According to rev-vdW-DF2 on r2SCAN+rVV10 geometries, the reaction Se-Se + HCl → Se-Cl + H-Se of one molecule with one Se-Se bond in amorphous GeSe2 (at one 2.35 Å bond picked as typical, with the attacked Se bonded to 1 Se and 1 Ge, and the leaving Se to 1 Se and 1 Ge at an angle of 99° to the bond) (remark: barely checked against measurements; a learned potential made the glass; other bonds change too; probably about 0.2 eV too low, to judge by coupled cluster on molecules) has a transition-state energy (relative to the free gas and the empty glass) of 1.08 eV and an activation barrier (from the molecule's lowest state beside the bond) of 1.55 eV.
According to PBE0-D3(BJ) on r2SCAN+rVV10 geometries, the reaction Si-C + HBr → Si-Br + H-C of one molecule with one Si-C bond in amorphous SiOC (9 at.% C, no H, modeled as Si42C10O64) (scission of one typical 1.89 Å bond, first shell of attacked Si: 2 O + 2 C, of departing C: 4 Si, Si–C–Si angles involving this bond 82°, 112° and 120°) (remark: barely checked against measurements; the glass is a bond-switching model; probably about 0.2 eV too low, to judge by coupled cluster on molecules) has a transition-state energy (relative to the free gas and the empty glass) of 2.98 eV and an activation barrier (from the molecule's lowest state beside the bond) of 3.45 eV.
According to HSE06-D3(BJ)//r2SCAN+rVV10 with a CCSD(T) cluster correction, the etch step (*Si)3SiH + Br(g) → (*Si)3Si• + HBr(g) (Br• taking H) on Si(111) with a monolayer of H (one on each outermost Si atom) (computational cell spanning 1.15 nm² in the surface plane) (remark: this method missed its lab check on barriers; a barrierless path may exist; semilocal DFT tends to lower or remove radicals' barriers; the saddle may be that of another motion; without the halogen atom's spin-orbit coupling) has a transition-state energy (relative to the separated reactants) of -0.50 eV.
According to r2SCAN on r2SCAN+rVV10 geometries, the reaction Ge-S + H2S → Ge-SH + H-S of one molecule with one Ge-S bond in amorphous GeS2 (mean over 3 typical bonds) (remark: barely checked against measurements; a learned potential made the glass; probably about 0.2 eV too low, to judge by coupled cluster on molecules) has a transition-state energy (relative to the free gas and the empty glass) of 1.52 eV and an activation barrier (from the molecule's lowest state beside the bond) of 0.98 eV.
At the RPBE//r2SCAN+rVV10 level, the ligand transfer F* + GaCl3 → Cl* + GaFCl2, which hands Cl to a top In atom (originally bonded to 3 O and 3 F) on fluorinated bixbyite In2O3(111), with 3.4 F per nm² (1.78 nm² cell) (remark: r2SCAN+rVV10 missed its lab check on barriers; a higher saddle may lie on the way) shows a transition-state energy (relative to the separated reactants) of 0.82 eV and a reverse barrier (from the adsorbed products) of 1.55 eV.
According to rev-vdW-DF2//r2SCAN+rVV10, the ligand transfer F* + Ga(CH3)3 → CH3* + GaF(CH3)2, which hands CH3 to a top In atom (originally bonded to 6 F) on InF3 (01-12) (simulation cell with a 1.17 nm² cross-section parallel to the surface) (remark: r2SCAN+rVV10 missed its lab check on barriers; a higher saddle may lie on the way; the barrier may be largely the molecule's release from another site; the saddle may be that of another motion) has a transition-state energy (relative to the separated reactants) of -0.64 eV and a reverse barrier (from the adsorbed products) of 0.62 eV.
According to r2SCAN+rVV10, the reaction Si-O + H2 → Si-H + H-O of one molecule with one Si-O bond in vitreous Hf2Si2O5N2 (bond length 1.61 Å, one bond selected for a low transition-state energy, attacked Si (CN: 3 O, 1 N), leaving O (CN: 1 Si, 1 Hf) at 97° to the Si–O bond) (remark: barely checked against measurements; a learned potential made the glass; other bonds change too; probably about 0.2 eV too low, to judge by coupled cluster on molecules; the search is unsure in glasses with a metal; the attacked bond doesn't fully break; a higher saddle may lie on the way) has a transition-state energy (relative to the free gas and the empty glass) of 1.26 eV.
At the r2SCAN+rVV10 level, the reaction Si-C + HBr → Si-Br + H-C of one molecule with one Si-C bond in a-SiOCN containing 11 at.% H (Si40O40N18C10H14 cell) (bond length 2.03 Å, one bond selected for a low transition-state energy, attacked Si (CN: 1 O, 1 N, 2 C), leaving C (CN: 4 Si) at 99°, 115° and 116° to the Si–C bond) (remark: barely checked against measurements; the glass is a bond-switching model; probably about 0.2 eV too low, to judge by coupled cluster on molecules; the highest of 2 saddles) shows a transition-state energy (relative to the free gas and the empty glass) of 0.74 eV and an activation barrier (from the molecule's lowest state beside the bond) of 1.28 eV.
According to RPBE//r2SCAN+rVV10, the reaction CH3(g) + H* → CH4(g) (abstraction by a radical) at a surface N adatom on H-covered InN(0001)-2×2 with N adatoms (1.30 nm² cell) (remark: r2SCAN+rVV10 missed its lab check on barriers; a higher saddle may lie on the way; the barrier may be largely the molecule's release from another site) has a transition-state energy (relative to the separated reactants) of 0.31 eV and a reverse barrier (from the adsorbed products) of 0.41 eV.
According to PBE0-D3(BJ) on r2SCAN+rVV10 geometries, the reaction Si-O + HF → Si-F + H-O of one molecule with one Si-O bond in vitreous Y2Si2O7 (scission of a representative 1.64 Å bond, with 4 O around the attacked silicon and 2 Si subtending 134° at the leaving oxygen) (remark: barely checked against measurements; a learned potential made the glass; other bonds change too; probably about 0.2 eV too low, to judge by coupled cluster on molecules; the search is unsure in glasses with a metal; leaves out any barrier to the bond's final parting) has a transition-state energy (relative to the free gas and the empty glass) of 1.26 eV.
According to PBE0-D3(BJ) on r2SCAN+rVV10 geometries, the reaction Si-OH + CH3OH → Si-OCH3 + H2O of one molecule with one Si-OH bond in non-crystalline SiO2 with 1 mol of OH per 6 mol of Si (simulation cell Si36O75H6) (cleavage of one 1.61 Å bond chosen for a low-lying transition state, between an attacked Si bonded to 4 O and a leaving O bonded to 1 H and 1 Si with a bond angle of 121°) (remark: barely checked against measurements; the glass is a bond-switching model; probably about 0.2 eV too low, to judge by coupled cluster on molecules; the highest of 2 saddles; includes a lasting rearrangement of the glass) has a transition-state energy (relative to the free gas and the empty glass) of 0.73 eV.
According to r2SCAN+rVV10, the reaction Si-O + NH3 → Si-NH2 + H-O of one molecule with one Si-O bond in vitreous La2Si2O7 (breaking one 1.64 Å bond picked to give a low-energy product, where the target Si has 4 bonds to O and the outgoing O has 1 to Si and 2 to La, the breaking one meeting the others at 86° and 165°) (remark: barely checked against measurements; a learned potential made the glass; other bonds change too; probably about 0.2 eV too low, to judge by coupled cluster on molecules; the search is unsure in glasses with a metal) has a transition-state energy (relative to the free gas and the empty glass) of 1.65 eV.
At the PBE0-D3(BJ) on r2SCAN+rVV10 geometries level, the reaction Si-Si + H2 → Si-H + H-Si of one molecule with one Si-Si bond in Si52N56H16 model of Si-rich a-SiN:H with 13% hydrogen content (at a representative 2.37 Å Si–Si bond, attacked Si coordinated by 1 H, 2 N and 1 Si, leaving Si by 2 N and 2 Si at 105°, 115° and 124° to the bond) (remark: barely checked against measurements; the glass is a bond-switching model; other bonds change too; probably about 0.2 eV too low, to judge by coupled cluster on molecules; the highest of 2 saddles; a higher saddle may lie on the way) shows a transition-state energy (relative to the free gas and the empty glass) of 2.28 eV and an activation barrier (from the molecule's lowest state beside the bond) of 0.79 eV.
At the PBE0-D3(BJ) on r2SCAN+rVV10 geometries level, the reaction Ga-O + H2 → Ga-H + H-O of one molecule with one Ga-O bond in vitreous Ga2O3 (one bond selected for low TS and product energies, r = 1.78 Å, CN(attacked Ga) = 4 O, CN(leaving O) = 2 Ga, angle at the leaving atom 140°) (remark: barely checked against measurements; a learned potential made the glass; probably about 0.2 eV too low, to judge by coupled cluster on molecules; the search is unsure in glasses with a metal; reducing the cations instead may be far more favourable; the attacked bond doesn't fully break) shows a transition-state energy (relative to the free gas and the empty glass) of 0.58 eV and an activation barrier (from the molecule's lowest state beside the bond) of 0.37 eV.
According to rev-vdW-DF2 on r2SCAN+rVV10 geometries, the reaction Te-O + H2O → Te-OH + H-O of one molecule with one Te-O bond in vitreous TeO2 (scission of a representative 1.86 Å bond, with 4 O around the attacked tellurium and 2 Te subtending 156° at the leaving oxygen) (remark: barely checked against measurements; a learned potential made the glass; other bonds change too; probably about 0.2 eV too low, to judge by coupled cluster on molecules) has a transition-state energy (relative to the free gas and the empty glass) of 1.10 eV and an activation barrier (from the molecule's lowest state beside the bond) of 1.42 eV.
At the rev-vdW-DF2//r2SCAN+rVV10 level, the reaction AsH2C(CH3)3(g) → AsHC(CH3)3* + H* (dissociative adsorption) at the two atoms of one dimer (bare As and bare As) on clean (001) surface of InAs in the β2(2×4) structure (at a top dimer, A_cell = 2.96 nm²) (remark: r2SCAN+rVV10 missed its lab check on barriers) shows a transition-state energy (relative to the separated reactants) of 0.52 eV and a reverse barrier (from an intermediate) of 1.27 eV.
According to HSE06-D3(BJ)//r2SCAN+rVV10, the etch step (*O)3Si(OH) + FNO(g) → (*O)3SiF + OH(NO)(g) (FNO replacing OH) on amorphous SiO2 surface with 4.1 OH nm⁻² (1.45 nm² cell, Si site starting with 1.59, 1.61, 1.64 and 1.65 Å bonds to O) (remark: r2SCAN+rVV10 missed its lab check on barriers; a lower path may exist; one patch of a glass that a learned potential made; one site of one small amorphous model; the saddle may be that of another motion; the surface is metastable, as it has a lower form) has a transition-state energy (relative to the separated reactants) of 0.43 eV.
At the rev-vdW-DF2 on r2SCAN+rVV10 geometries level, the reaction Si-Si + H2S → Si-SH + H-Si of one molecule with one Si-Si bond in a-Si:H (10% H, H12Si108 cell) (chosen typical bond 2.29 Å, attacked Si 1×H + 3×Si, leaving Si 4×Si at 103°, 113°, 123° to the bond) (remark: barely checked against measurements; a learned potential made the glass; some cells of the glass have a lower form; probably about 0.2 eV too low, to judge by coupled cluster on molecules; the attacked bond doesn't fully break) shows a transition-state energy (relative to the free gas and the empty glass) of 1.54 eV.
According to HSE06-D3(BJ)//r2SCAN+rVV10, the etch step (*N)3Si(NH2) + HCl(g) → (*N)3SiCl + NH3(g) (HCl replacing NH2) on β-Si3N4(10-10) with surface group densities of 4.5 nm⁻² for NH2 and 4.5 nm⁻² for NH (computational cell spanning 1.32 nm² in the surface plane) (remark: r2SCAN+rVV10 missed its lab check on barriers; a higher saddle may lie on the way; a lower path may exist; the saddle covers only a later part of the step) has a transition-state energy (relative to the separated reactants) of -0.14 eV.
At the r2SCAN on r2SCAN+rVV10 geometries level, the reaction Sr-O + NH3 → Sr-NH2 + H-O of one molecule with one Sr-O bond in amorphous SrTiO3 (lowest found in a search over such bonds) (remark: barely checked against measurements; a learned potential made the glass; probably about 0.2 eV too low, to judge by coupled cluster on molecules; the search is unsure in glasses with a metal; the attacked bond doesn't fully break) shows a transition-state energy (relative to the free gas and the empty glass) of 0.50 eV.
According to rev-vdW-DF2 on r2SCAN+rVV10 geometries, the reaction Hf-O + CH3OH → Hf-OCH3 + H-O of one molecule with one Hf-O bond in vitreous HfSiO4 (averaged over 3 representative bonds) (remark: barely checked against measurements; a learned potential made the glass; probably about 0.2 eV too low, to judge by coupled cluster on molecules; the search is unsure in glasses with a metal; at some sites the attacked bond doesn't fully break) has a transition-state energy (relative to the free gas and the empty glass) of 1.55 eV.
According to rev-vdW-DF2 on r2SCAN+rVV10 geometries, the reaction Si-O + NH3 → Si-NH2 + H-O of one molecule with one Si-O bond in amorphous SiOₓ with x = 1.5 (modelled as Si44O66) (at one 1.61 Å bond picked as typical, with the attacked Si bonded to 4 O, and the leaving O to 2 Si at an angle of 165° to the bond) (remark: barely checked against measurements; the glass is a bond-switching model; probably about 0.2 eV too low, to judge by coupled cluster on molecules) has a transition-state energy (relative to the free gas and the empty glass) of 1.96 eV.
At the RPBE//r2SCAN+rVV10 level, the reaction O-H* + NbF5 → O-NbF4* + HF (first ligand exchange) on hydroxylated monoclinic-phase HfO2(-111) at 2.3 terminal plus 2.3 bridging OH per nm² (calculated in a cell of 1.31 square nanometers) (remark: r2SCAN+rVV10 missed its lab check on barriers) shows a transition-state energy (relative to the separated reactants) of -0.52 eV and a reverse barrier (from the adsorbed products) of 0.06 eV.
At the PBE0-D3(BJ) on r2SCAN+rVV10 geometries level, the reaction Ca-O + NH3 → Ca-NH2 + H-O of one molecule with one Ca-O bond in vitreous CaMgSi2O6 (typical Ca–O bond of 2.36 Å, with 6 O around the attacked Ca and 1 Si, 1 Mg and 1 Ca on the leaving O, at angles of 104° and 129° to the bond) (remark: barely checked against measurements; a learned potential made the glass; other bonds change too; probably about 0.2 eV too low, to judge by coupled cluster on molecules; the search is unsure in glasses with a metal; the attacked bond doesn't fully break) shows a transition-state energy (relative to the free gas and the empty glass) of 1.95 eV.
According to rev-vdW-DF2 on r2SCAN+rVV10 geometries, the reaction W-O + H2 → W-H + H-O of one molecule with one W-O bond in vitreous WO3 (at one 1.7 Å bond picked for a low product, with the attacked W bonded to 4 O, and the leaving O to 1 W) (remark: barely checked against measurements; a learned potential made the glass; its cells are open ones, with large voids; probably about 0.2 eV too low, to judge by coupled cluster on molecules; the search is unsure in glasses with a metal; reducing the cations instead may be far more favourable; the attacked bond doesn't fully break) has a transition-state energy (relative to the free gas and the empty glass) of 1.36 eV and an activation barrier (from the molecule's lowest state beside the bond) of 1.41 eV.
According to RPBE//r2SCAN+rVV10, the etch step Cl(g) → Cl (on its neighbour Si), with none of the surface's bonds parted (the first reaction of Cl• near the Si-Si back bond of (*GeCl)(*Si)2SiCl) on Si0.5Ge0.5(100)-(2×1), with one Cl on each dimer atom (near the site: one Si atom starts bonded to Si at 2.35, Ge at 2.38, Ge at 2.40, Ge at 2.40 Å, 1.22 nm² cell) (remark: r2SCAN+rVV10 missed its lab check on barriers; another bond may react more easily; its electronic state is in doubt; one random arrangement of the alloy; semilocal DFT tends to lower or remove radicals' barriers; the etchant has already bound at the start; the saddle may be that of another motion; without the halogen atom's spin-orbit coupling) has a transition-state energy (relative to the separated reactants) of -1.01 eV.
At the r2SCAN+rVV10 level, the reaction Mg-O + NH3 → Mg-NH2 + H-O of one molecule with one Mg-O bond in vitreous MgSiO3 (for cleavage of one typical Mg–O bond of length 2.19 Å, Mg center bound to 6 O, departing O bound to 1 Si and 3 Mg, angles at O of 90°, 90° and 99° to the bond) (remark: barely checked against measurements; a learned potential made the glass; other bonds change too; probably about 0.2 eV too low, to judge by coupled cluster on molecules; the search is unsure in glasses with a metal; leaves out any barrier to the bond's final parting; a higher saddle may lie on the way) shows a transition-state energy (relative to the free gas and the empty glass) of 1.92 eV.
At the rev-vdW-DF2 on r2SCAN+rVV10 geometries level, the reaction Ti-O + CH3OH → Ti-OCH3 + H-O of one molecule with one Ti-O bond in vitreous TiO2 (one representative bond, d(Ti–O) = 1.96 Å, forming ∠Ti–O–Ti = 99° and 102°, attacked Ti bound to 6 O, leaving O to 3 Ti) (remark: barely checked against measurements; a learned potential made the glass; other bonds change too; probably about 0.2 eV too low, to judge by coupled cluster on molecules; the search is unsure in glasses with a metal; the attacked bond doesn't fully break) shows a transition-state energy (relative to the free gas and the empty glass) of 3.93 eV.
At the r2SCAN on r2SCAN+rVV10 geometries level, the reaction P=O + HCl → P(Cl)-OH of one molecule with one P=O bond in phosphosilicate glass (PSG) with P:Si = 1:8 (Si32P4O74 model) (at one 1.45 Å bond chosen for a low-energy saddle point, where the P under attack has 4 O neighbours and the O of the double bond has 1 P) (remark: barely checked against measurements; the glass is a bond-switching model; probably about 0.2 eV too low, to judge by coupled cluster on molecules; the highest of 2 saddles) shows a transition-state energy (relative to the free gas and the empty glass) of 1.04 eV and an activation barrier (from the molecule's lowest state beside the bond) of 1.13 eV.
According to r2SCAN+rVV10, the reaction H2O(g) → OH* + H* (dissociative adsorption) at two neighbouring top atoms (bare C and bare C) on otherwise H-terminated diamond (111) surface (cell cross-section 0.88 nm² parallel to the surface) (remark: this method missed its lab check on barriers; a spin crossing wasn't calculated; a structure isn't fully relaxed; its electronic state is in doubt) has a transition-state energy (relative to the separated reactants) of 0.22 eV.
According to PBE0-D3(BJ) on r2SCAN+rVV10 geometries, the reaction Ge-Ge + CH3OH → Ge-OCH3 + H-Ge of one molecule with one Ge-Ge bond in vitreous GeSe (reaction at one typical bond 2.47 Å long, with 2 Se and 2 Ge around the attacked germanium and 2 Se and 2 Ge around the outgoing one, whose remaining bonds lie 91°, 102° and 151° from the reacting bond) (remark: barely checked against measurements; a learned potential made the glass; probably about 0.2 eV too low, to judge by coupled cluster on molecules) has a transition-state energy (relative to the free gas and the empty glass) of 2.08 eV and an activation barrier (from the molecule's lowest state beside the bond) of 2.77 eV.
At the r2SCAN on r2SCAN+rVV10 geometries level, the reaction Ta-O + HBr → Ta-Br + H-O of one molecule with one Ta-O bond in vitreous Ta2O5 (minimum over the sampled bonds of this type) (remark: barely checked against measurements; a learned potential made the glass; probably about 0.2 eV too low, to judge by coupled cluster on molecules; the search is unsure in glasses with a metal; the molecule may have easier ways to react; the attacked bond doesn't fully break) shows a transition-state energy (relative to the free gas and the empty glass) of 1.04 eV.